Computed values

Formula	Symmetry	Functional	Bulk modulus B [GPa]
AgAu8In2	Immm	DFT (r2SCAN)	121